According to VASP (PBEsol, Makov-Payne), fourfold vacancy beside Y in polar HfO2 at Δμ(O) = −4.15 eV has an energy depth of the first captured electron of 1.68 eV and a relaxation energy E_rel of the first electron of 1.15 eV.